tetragonal Mg₃Au₄Ga (space group P4/mmm) / r2SCAN / absorption of a small sphere in water (400 to 700 nm) 8.1 μm²/μm³ / absorption of a small sphere in water (700 to 1350 nm) 2.3 μm²/μm³
tetragonal Sc₄HfIn₅ (space group P4/mmm) / r2SCAN / absorption of a small sphere in water (400 to 700 nm) 14 μm²/μm³ / absorption of a small sphere in water (700 to 1350 nm) 7.5 μm²/μm³